First-principles data

According to HSE06 on r2SCAN geometries, the recoil ejection of GaCl from the surface of (110) surface of GaAs, initially bare, with 3.0 chlorine atoms added per square nanometer (GaCl with its shared ligands kicked outward normal to the surface, its Ga bonded to 3 surface As atoms and its Cl atoms making 1 bonds to surface Ga, Ga 1.91 Å under the uppermost atom, 1.35 nm², 0 K) (remark: not checked against measurements) has an E_removal (neutral GaCl to infinite separation, unrelaxed) of 4.72 eV.
According to HSE06 on r2SCAN geometries, the recoil ejection of HfCl from the surface of reconstructed clean monoclinic HfO₂(001) after O → 2 Cl replacement at a density of 2.8 per nm² (kick along the outward surface normal applied to HfCl as a unit, bridging ligands included, 4 Hf-O, 1 Hf-Cl and 1 Cl-Hf surface bonds, Hf 3.39 Å beneath the topmost atom, 1.06 nm² supercell, T = 0 K) (remark: not checked against measurements) has an E_removal (neutral HfCl to infinite separation, unrelaxed) of 20.94 eV.